Calculated properties

compound; space group; system; method; computed band gap [eV]
Ag2BaSrSb2; P-4m2; on the lattice of Na2BaSrSb2; DFT (LDA); 0.16